r2SCAN+rVV10 run on Si(110) with a full layer of F, one on each top Si atom, etch step (*Si)(*SiF)2SiF + F(g) → Si-F-Si, with the radical bridging the two atoms whose bond has parted (F• breaking the Si-Si chain bond), 1.25 nm² cell (remark: a structure isn't fully relaxed) finished: difference in zero-point vibrational energy between the product and the separated reactants = 0.05 eV